SCAN+rVV10 gives Bi substituting for Pb in Pb2TiNbO6 (Fm-3m) (1 in 8) (remark: doubtful: it includes the strain energy of another functional's geometry) a ΔE_sub of 2.6 eV.
MS-PBEl gives an antimony substitutional (14-fold site) in Cr (elemental chromium) (Pm-3n, #223) (1 in 32) (remark: doubtful: it includes the strain energy of another functional's geometry) a ΔE_sub of 1.3 eV.
r2SCAN gives Se substituting for P in rock-salt ScP (Fm-3m) (1 in 27) a ΔE_sub of -1.1 eV.
r²SCAN+SOC predicts that gallium at the aluminum position (site 1 of 2) in Ti3TaAl4 (C2/m, #12) (1 in 16) has a ΔE_sub of -0.1 eV.
SevenNet-l3i5 (machine-learned potential) gives manganese at the palladium position (12-fold site) in Pd5AgSe (P4/mmm, #123) (1 in 20) a ΔE_sub of 0.0 eV.
r2SCAN gives lithium at the copper position (site 2 of 4) in PdCu4 (P42/m, #84) (1 in 32) a ΔE_sub of -0.5 eV.
r²SCAN-L gives gold at the platinum position in Nb7Pt (R-3m, #166) (1 in 4) (remark: doubtful: it includes the strain energy of another functional's geometry) a ΔE_sub of 1.3 eV.
r²SCAN+SOC predicts that Ga substituting for Zn (4-fold site) in Ba2MgZn3Si4 (P-4m2) (1 in 12) (remark: doubtful: it includes the strain energy of another functional's geometry) has a ΔE_sub of -0.2 eV.
optB88-vdW gives zirconium at the tantalum position in TaW7 (Pm-3, #200) (1 in 8) (remark: doubtful: it includes the strain energy of another functional's geometry) a ΔE_sub of 1.0 eV.
PET-OMAD-S (machine-learned potential) predicts that silicon at the gallium position (site 1 of 2) in ordered Ga0.75Al0.25P (C2221, #20) (1 in 12) has a ΔE_sub of 0.4 eV.
optB86b-vdW gives a sodium substitutional (14-fold site) in β-wolfram (1 in 32) (remark: doubtful: it includes the strain energy of another functional's geometry) a ΔE_sub of 4.3 eV.
r²SCAN+rVV10 predicts that tin at the aluminum position (site 2 of 2) in Ga2Al2BAs5 (R3m, #160) (1 in 8) (remark: doubtful) has a ΔE_sub of 2.0 eV.
PBEsol predicts that gallium at the aluminum position in LaAlO3 (lanthanum aluminium oxide) (Imma, #74) (1 in 12) has a ΔE_sub of 3.3 eV.
LDA gives Mg substituting for Te in hexagonal GaTe (P63/mmc) (1 in 16) (remark: doubtful: it includes the strain energy of another functional's geometry) a ΔE_sub of 1.9 eV.
SevenNet-l3i5 (machine-learned potential) predicts that gold at the palladium position (12-fold site) in Pd5AgSi (P4/mmm, #123) (1 in 20) has a ΔE_sub of -0.1 eV.
MS1 gives potassium at the barium position (site 2 of 2) in Ba3ZrFe2O9 (P-3m1, #164) (1 in 9) (remark: doubtful: it includes the strain energy of another functional's geometry) a ΔE_sub of 1.4 eV.
PET-OMAD-S (machine-learned potential) predicts that nitrogen at the carbon position (next to 3 Ta and 3 Ti) in TaTi2C3 (P-3m1, #164) (1 in 12) has a ΔE_sub of -1.7 eV.
GAM gives gallium at the indium position (site 4 of 4) in ordered In0.8Al0.2As0.2Sb0.8 (P1, #1) (1 in 12) (remark: doubtful: it includes the strain energy of another functional's geometry) a ΔE_sub of -0.2 eV.
PBEsol predicts that cesium at the barium position in Ba2WInO6 (Fm-3m, #225) (1 in 8) has a ΔE_sub of 1.4 eV.
r²SCAN+D3(BJ) predicts that sulfur at the bromine position in PdSe6Br2 (P-1, #2) (1 in 6) has a ΔE_sub of 1.1 eV.
PET-OMat-S (machine-learned potential) gives In substituting for Al in BaSrPdAl (R3m) (1 in 7) a ΔE_sub of -0.1 eV.
HSE06 gives phosphorus at the carbon position (next to 3 Nb and 3 W) in ordered Ta1.5Nb1.5WC2 (P3m1, #156) (1 in 16) a ΔE_sub of 1.9 eV.
PBEsol gives zinc at the sodium position (site 1 of 2) in Na2SrSnCl6 (R3, #146) (1 in 8) a ΔE_sub of 3.7 eV.
PBEsol predicts that cesium at the potassium position in K2H2FeOF5 (C2/c, #15) (1 in 8) has a ΔE_sub of 0.1 eV.